DFT results

Calculations on ScLa3Ge3 (space group P-6m2) with PET-OMAD-S (machine-learned potential) (remark: doubtful: it relaxed to a cell whose proportions differ from the given one's by over 8%) yield a shear modulus (VRH average) of 22.75 GPa, a Hill Young's modulus EH of 60.02 GPa, an elastic stiffness constant C11 of 103.7 GPa, an elastic stiffness constant C12 of 61.09 GPa, an elastic stiffness constant C13 of 43.54 GPa and an elastic stiffness constant C33 of 49.79 GPa.
Calculations on the (110) surface plane of Ti2CN (space group P4/mmm) (slab thickness = 6.4 Å) with PBE yield a workfunction of 3.45 eV.